Compound; Symmetry; Functional; Bulk modulus K [GPa]
Cu5O2(AsO4)2; P-1; r2SCAN+U; 92
ScPdGe; P-62m; r2SCAN+rVV10; 136
Ca2LaN2; R-3m; PBEsol; 49
YAu3Ga2; C2/m; r2SCAN; 107
LaHfRh; P4/nmm; r2SCAN+rVV10; 94
WMo2NiB3; Cmcm; LDA; 348
Ge2Te3; C2/m; r2SCAN+U+rVV10; 12
Ba3In4O9; R32; r2SCAN+rVV10; 125
FeB-type HfSi; -; r2SCAN+rVV10; 162
MgCrF6; R-3; r2SCAN+U; 28
CaMnTe2; R-3m; r2SCAN; 47
Zn2GeSiN4; Pmn2_1; r2SCAN; 201
ZnGeAsP; Cc; r2SCAN; 77
MgHgSn2As4; I-4; r2SCAN+rVV10; 56
KCu2NbSe4; Ama2; r2SCAN; 23
Ca4Cd3Pb; I4/mmm; r2SCAN; 36
Ta4SiC2; Cmcm; r2SCAN; 265
CrPSe3; C2/m; r2SCAN+rVV10; 34
Cs2WO4; Pnma; r2SCAN+rVV10; 26
Sc4O; Cmce; r2SCAN+rVV10; 82
Ho4HfIr5; P4/mmm; r2SCAN; 159
In3AsP2; Cc; r2SCAN+rVV10; 67
ordered GeSe0.5S0.5; P2_1/m; r2SCAN; 21
Cu2GeSe4; I-42m; r2SCAN+rVV10; 45
Bi4GeS4; P-3m1; r2SCAN+D4; 34
KNaS; Pnma; r2SCAN+rVV10; 29
TlYSe2; R-3m; r2SCAN+rVV10; 46
Cd3V2O8; C2/m; r2SCAN+U; 114
Sr3Al3N5; P-1; r2SCAN; 113
Bi2Ge2S5; Pnma; r2SCAN+rVV10; 30
Ba3Ga3As; Imm2; r2SCAN; 34
LaCoN3; P4bm; r2SCAN; 153